First-principles data

When Na₅CaSnSb [P6̄m2] is calculated with G0W0 from r2SCAN (with r2SCAN's spin-orbit coupling added), the calculated least direct gap by G0W0 with spin-orbit coupling is 0.78 eV and the calculated excess of the least direct gap over the band gap by G0W0 with spin-orbit coupling is 0.00 eV.

We ran a calculation of effective masses (r2SCAN on HSE06's structure, without spin-orbit coupling) on 2H-copper scandium oxide [P6₃/mmc] and found that its mean hole mass in r2SCAN is 3.29 mₑ, its density-of-states mass of the electrons is 2.27 mₑ, its electron mass in the lightest direction is 1.06 mₑ, its electron mass in the heaviest direction is 1.21 mₑ, its electrons' distance to the next band at their edge is 0.72 eV and its density-of-states mass of the holes is 19.70 mₑ.

We ran PET-OMAD, anharmonic (SCPH), static frequency at 300 K, on a structure that the potential relaxed and DFT didn't on TiRh₆SiB₃ [P6̄m2] (temperature: 300) and found that its static frequency of the lowest optical mode at Γ at 300 K by SCPH in a learned potential is 53 cm⁻¹.

We ran r2SCAN on YCdTl₂ [Fm3̄m] and found that its net magnetic moment is 0.00 μB per atom.